Calculated properties

According to BEEF-vdW on rev-vdW-DF2 geometries, an ordered monolayer of the carboxylic acid C9H18O2 (R-COOH → RCOO* + H*, R = octyl, H* on a surface anion) on (001) face of bare monoclinic ZrO<sub>2</sub> (areal density 2.48 nm⁻², 2-molecule supercell) (remark: not checked against measurements; the surface may rebuild to a lower form; includes a rearrangement of the surface) has a reaction energy per molecule (from the uncoated surface and the gas, negative if favourable) of -2.33 eV. According to hybrid DFT (HSE06), the magnesium-calcium pair (Mg<sub>Ga</sub>–Ca<sub>Ga</sub>) in GaN (charge-state-specific ground-state geometry) (remark: not checked against measurements) has a lowest principal value of the elastic dipole (positive if it expands the crystal) (charge 0) of 13.4 eV, a middle principal value of the elastic dipole (positive if it expands the crystal) (charge 0) of 19.8 eV and a highest principal value of the elastic dipole (positive if it expands the crystal) (charge 0) of 20.3 eV. According to r²SCAN-D4/SMD//B3LYP-D4, Si–C bond scission by water in the low-k SiOCH cluster model Si(OH)<sub>3</sub>–CH<sub>3</sub> under aqueous conditions (1 extra explicit H2O, pure water, direct path, no adduct) (remark: this method missed its lab check) has a Gibbs energy of the reactant complex relative to the separated reactants (25 °C) of 9.5 kJ/mol, a Gibbs energy of the transition state relative to the separated reactants (Si-O forms, Si-C breaks and H transfer, 25 °C) of 189.8 kJ/mol and a Gibbs energy of the product complex relative to the separated reactants (25 °C) of -78.9 kJ/mol. According to r²SCAN on HSE06 geometries, the vacancy-fluorine pair (Vac<sub>O</sub>–F<sub>O</sub>) in hexagonal La<sub>2</sub>O<sub>3</sub> (space group P-3m1) (defect charge -2, electron spin 3/2, sites O (CN 6, ⟨O–La⟩ = 2.73 Å) and O (CN 4, ⟨O–La⟩ = 2.39 Å), point symmetry close to Cs) (remark: the ground state is unsure) has a net spin on all the F atoms of 0.07 electrons, a net spin on all the La atoms of 1.93 electrons and a net spin on all the O atoms of 1.00 electrons. According to DFT (r2SCAN), a neutral titanium vacancy defect (Vac<sub>Ti</sub>) in Ti<sub>3</sub>SiC<sub>2</sub> (space group P6<sub>3</sub>/mmc) (the lowest of the inequivalent Ti sites, reconstructed, with one Si atom moved from its own site to a site of Ti, removed Ti referred to the pure element) (remark: not checked against measurements) has a formation energy of 4.9 eV. According to rev-vdW-DF2, an ordered monolayer of the carboxylic acid C7H6O2 (R-COOH → RCOO* + H*, R = phenyl, H* on a surface anion) on clean rutile GeO<sub>2</sub>(110) (remark: this kind of calculation missed its lab check; sensitive to the slab's thickness) has a packing density with the lowest energy per molecule (out of 2.8, 3.74 and 4.2) of 2.80 molecules/nm². At the PBEsol ΔSCF on r²SCAN+rVV10 geometries level, a Co atom (in C5H5Co; bonded to 5 C, and to 3 Pt of the surface) of the adsorbed product of the step Co(C5H5)(CO)* → Co(C5H5)* + CO* (earlier: CoCp(CO)2 dissociates at its bond to CO) on pristine Pt(111) (surface coverage 0.94 nm⁻²) (remark: its lab check passed, but had no case like this; the program warned about the relaxation's electronic state; its calibration, in a metal, may not carry over; the product may have lower forms; less sure for a transition metal in a compound) shows a core-level Co 2p3/2 binding energy (from the Fermi level, calibrated to one measured line) of 778.40 eV. At the DFT (r2SCAN) level, an In atom (bonded to 5 O; to 6 O without the defect; 2.58 Å from the defect) at an O vacancy (charge 0; the missing O was bonded to 1 In and 3 Zn; nearest metals Zn at 1.6 Å, Zn at 2.1 Å, Zn at 2.3 Å, In at 2.6 Å and Zn at 3.3 Å) in amorphous indium zinc oxide with an atomic In:Zn ratio of 1:5 (remark: not checked against measurements; a learned potential made the glass; with the core hole its sign may differ) shows an initial-state In 1s binding-energy shift (relative to its element's mean in the defect-free film) of 0.16 eV and an initial-state In 1s binding-energy shift (relative to the same atom without the defect) of 0.16 eV. At the rev-vdW-DF2 level, SiH3N(CH3)2 adsorbed on Ni-terminated δ-Ni2Si(100) (axes b < a < c) precovered with 13.4 Si per nm² (1.05 nm² cell) (remark: the surface itself rearranges) shows a net Bader charge on the adsorbate of -0.05 e, a work function change on adsorption of -1.27 eV and a highest harmonic wavenumber of the adsorbate of 3039 cm-1. At the PBEsol on HSE06 geometries level, a Si vacancy with added 2 H (charge -1; spin moment 1 μB; 3.4 Å into the Si from the interface; nearest its centre are H at 1.0 Å, H at 1.0 Å and Si at 2.3 Å) in a stack of SiO2 on Si(001) (model 3) (remark: atoms' shifts narrowly missed their lab check; one small model of the interface) shows an initial-state Si 2p binding-energy shift caused by the defect (one atom 3.7 Å from the defect's centre, the higher in value of 2 sorts there) of -0.25 eV, an initial-state Si 2p binding-energy shift caused by the defect (one atom 3.8 Å from the defect's centre, the lower in value of 2 sorts there) of -0.38 eV, an initial-state Si 2p binding-energy shift caused by the defect (one atom 3.8 Å from the defect's centre, the higher in value of 2 sorts there) of -0.31 eV, an initial-state Si 2p binding-energy shift caused by the defect (mean over 2 atoms 4.0 Å from the defect's centre) of -0.35 eV, an initial-state O 1s binding-energy shift caused by the defect (one atom 4.0 Å from the defect's centre) of -0.39 eV and an initial-state Si 2p binding-energy shift caused by the defect (mean over 3 atoms 4.1 Å from the defect's centre) of -0.37 eV. According to rev-vdW-DF2//r²SCAN+rVV10, the reaction O-SnMe(NMe2)2* + H2O → O-SnMe(NMe2)(OH)* + HNMe2 (co-reactant's ligand exchange; following O-H* + SnMe(NMe2)3 → O-SnMe(NMe2)2* + HNMe2; the grafted Sn is bonded to one O and one OH of the surface) on hydroxylated wurtzite ZnO(0001) with 5.6 bridging OH/nm² (lateral cell area of 1.08 nm²) (remark: not checked against measurements; the polar slab has an unscreened field; the reference surface relaxed to a lower form; the surface rearranged as it relaxed) has an adsorption energy before reaction (negative if bound) of -1.22 eV, a reaction energy (from the separated reactants to the separated products) of -0.70 eV, a reaction energy (from the separated reactants to the adsorbed products, before desorption) of -1.14 eV and a desorption energy of the gaseous product of 0.44 eV. At the rev-vdW-DF2 level, solid C4N4S4Si (SMILES S=C=N[Si](N=C=S)(N=C=S)N=C=S) (molecular crystal, space group I41/a, 8 formula units per primitive cell) shows a density of 1.683 g/cm³, a lattice constant a of 14.894 Å, a lattice constant c of 18.531 Å and a lowest optical phonon wavenumber at Γ of 26 cm-1.